Simulation summary

With DFT (r2SCAN), we obtain for Zr4Cu7Ga4 [P-43m] a volume per atom of 15.3 Å3/atom.

With r²SCAN+rVV10, we obtain for a (110)-oriented surface of lead difluoride (PbF$_{2}$) [Fm$\bar{3}$m, #225] a specific surface energy of 0.40 J/m^2.

With DFT (r2SCAN), we obtain for ThP$_{2}$ [P2$_{1}$/m, #11] a volume per atom of 22.3 Å3/atom.

With r²SCAN+rVV10, we obtain for Sr$_{3}$La$_{5}$In$_{8}$ [Pm$\bar{3}$m, #221] a volume per atom of 31.2 Å3/atom.

With r²SCAN+rVV10, we obtain for a (01$\bar{1}$2)-oriented surface of lithium hexafluoroarsenate(V) (LiAsF$_{6}$) [R$\bar{3}$, #148] a specific surface energy of 0.25 J/m^2.

With HSE (33% exact exchange) defect energies with PBEsol corrections in mass action, we obtain for beryllium-doped GaAs (10^15.5 cm⁻³) codoped with nitrogen (10^18.2 cm⁻³) and grown at T = 600 °C with anion share 0.5 a log10 p (cm^-3) of 15.50.

Calculations on niobium-doped MoS$_{2}$ with a dopant concentration of 10^19.5 cm⁻³, grown at 1100 °C and anion share 0.85 with HSE06 defect energies in mass action yield a log10 p (cm^-3) of 18.40 and a chemical potential excess over saturation of -0.836 eV.

Calculations on the (0001) surface of K2PbCl6 [P-31m] with r²SCAN+rVV10 yield an ionization potential of 8.23 eV.

With VASP (PBEsol), we obtain for zinc-doped GaSb with a dopant concentration of 10^18.5 cm⁻³, grown at 700 °C and anion share 1 a log10 p (cm^-3) of 19.21, an acceptor ionization energy of 0.0105 eV and a chemical potential excess over saturation of -1.02 eV.

With DFT (PBE), we obtain for HfAu [P4/nmm, #129] a formation energy per atom of -0.55 eV/atom.

With DFT (r2SCAN), we obtain for rhombohedral LaCuO$_{3}$ a maximum on-site magnetic moment of 0.71 Bohr magnetons, a saturation magnetization of 0.00 T and an E(lowest non-FM order) − E(FM) of -90 meV per magnetic atom.

With DFT (r2SCAN), we obtain for ScCu2GeSi [I4mm] a formation energy per atom of -0.47 eV/atom.

Calculations on ZrCuSi$_{2}$(102) surface [P4/nmm, #129] with RPBE yield a RPBE-calculated hydrogen adsorption energy ΔE_H* of -0.50 eV.

Calculations on DyLuS$_{3}$ [Pnma, #62] with DFT (r2SCAN) (remark: 4f moments left out) yield a magnetic moment per atom of 0.00 μ_B/atom.

With r²SCAN+rVV10, we obtain for Ba$_{2}$PbB$_{6}$O$_{12}$ [R$\bar{3}$, #148] a formation energy per atom of -2.71 eV/atom.

With r²SCAN+D4, we obtain for PtTe$_{5}$ [P2/m, #10] a formation energy per atom of -0.17 eV/atom.

With DFT (r2SCAN), we obtain for BaCu2S2 [I4/mmm] a formation energy per atom of -1.12 eV/atom.

With hybrid DFT (HSE06), we obtain for tetragonal germanium(IV) sulfide [I$\bar{4}$2d, #122] a computed smallest direct band-gap energy E$_{g}$,dir of 3.83 eV.

Calculations on bulk Si + 1 B − 3 Si (q = −2, config. 608013) with our DFT code (PBEsol) yield an energy relative to the starting structure of -1.37 eV.

With VASP (PBEsol), we obtain for GaP, doped with 10^17.25 cm⁻³ Be, grown at 850 °C with anion share 0.2 (remark: an upper limit) a log₁₀ of the charge carried by compensating defects in e per cm³ of 12.

With hybrid DFT (HSE06), we obtain for K$_{2}$NaSb [P6$_{3}$/mmc, #194] a computed electronic band gap of 0.95 eV.

Calculations on NaLi$_{2}$As [P6$_{3}$/mmc, #194] with DFT (r2SCAN) yield a formation energy per atom of -0.63 eV/atom.

With DD-r²SCANH, we obtain for silicon(IV) sulfide (SiS$_{2}$) [C2, #5] an offset of the lowest direct gap above the band gap computed with DD-r²SCANH of 0.00 eV.

Calculations on AcScO$_{3}$ [Pnma, #62] (share: 22) with r²SCAN0 with 22% exact exchange yield an E$_{g}$ (r2SCAN0, 22% HF exchange) of 6.65 eV.